DFT results

## Al12Ru4Dy3 (P63/mmc, #194)
r²SCAN results
bulk modulus: 132 GPa

## Ca2NF (I41/amd, #141)
r²SCAN results
bulk modulus: 75 GPa

## Mg4NiPd (P4/mmm)
r²SCAN results
bulk modulus: 64 GPa

## AgY5Si2 (I4/mcm, #140)
r²SCAN results
bulk modulus: 66 GPa

## Cu2Pd2LaCa (P-3m1, #164)
r²SCAN results
bulk modulus: 71 GPa

## AlInBaF6 (P3m1, #156)
r²SCAN results
bulk modulus: 49 GPa

## CdCu2SiTe2Se2 (Fmm2, #42)
r2SCAN+rVV10 results
bulk modulus: 62 GPa

## RhNi2Ca4C5 (C2/m, #12)
r²SCAN results
bulk modulus: 87 GPa

## SnCuAg2Se4 (I-4, #82)
r2SCAN+rVV10 results
bulk modulus: 60 GPa

## Mg2Sc3CrS8 (R-3m)
r²SCAN results
bulk modulus: 77 GPa

## TiTaNiPt (P4mm)
r²SCAN results
bulk modulus: 205 GPa

## Mn2Ca3O6 (I4/mmm, #139)
r2SCAN+U results
bulk modulus: 138 GPa

## Sc6CuSe3S2 (C2/m, #12)
r²SCAN results
bulk modulus: 85 GPa

## HfZr2Ni2Pd2Sb4 (Pm)
r²SCAN results
bulk modulus: 114 GPa

## SnPdCuS4 (Imma, #74)
r²SCAN results
bulk modulus: 90 GPa

## Sr2RhPt3Zn4 (P-4m2)
r²SCAN results
bulk modulus: 99 GPa

## Sc5Sb4Se (Immm)
r²SCAN results
bulk modulus: 73 GPa

## Pd2CsCl5 (Pnma, #62)
r2SCAN+rVV10 results
bulk modulus: 17 GPa

## CuMgO2 (P21/m)
r²SCAN results
bulk modulus: 121 GPa

## Ba4GaSbO8 (Cmmm)
r²SCAN results
bulk modulus: 100 GPa

## Pt6Mg2B (Fm-3m, #225)
r²SCAN results
bulk modulus: 204 GPa

## Rh5Fe4Cr (P4/mmm, #123)
r²SCAN results
bulk modulus: 207 GPa

## CaPtCu (Imma)
r²SCAN results
bulk modulus: 112 GPa

## Al2Co3Mg (P4/mmm, #123)
r²SCAN results
bulk modulus: 119 GPa

## YNi2Ga2B (P4/mmm)
r²SCAN results
bulk modulus: 138 GPa

## NaH6TeO6F (R3, #146)
r2SCAN+rVV10 results
bulk modulus: 42 GPa

## Ti3Sm2Na2O10 (I4/mmm, #139)
r²SCAN results
bulk modulus: 137 GPa

## Hf2ZrFeCu2Al3 (Amm2)
r²SCAN results
bulk modulus: 133 GPa

## CoCa3C4 (C2/m, #12)
r²SCAN results
bulk modulus: 75 GPa

## MgNbRuAl (F-43m)
r²SCAN results
bulk modulus: 164 GPa

## Zr3C2As (P63/mmc)
r²SCAN results
bulk modulus: 187 GPa

## Sn2CuPd5 (Pbam, #55)
r²SCAN results
bulk modulus: 160 GPa